Calculated properties

Within AM05, Al7P4As3 in Cm is found to have a calculated widest gap near the Fermi level of 1.374 eV and a calculated gap between filled and empty levels of 1.374 eV.